[r²SCAN] tetragonal Ni₄ZnAl₂Ge (I4/mmm), spin-orbit: if heavy: line resistivity at 8 nm linewidth and 300 K (square cross-section, r2SCAN with any spin-orbit coupling correction) = 22.7 μΩ·cm
[perturbation theory (r2SCAN)] Se5S (C2), temperature: 600, bands: hse06, carriers: holes, doping: 19: high-frequency dielectric constant used as input to AMSET = 7.3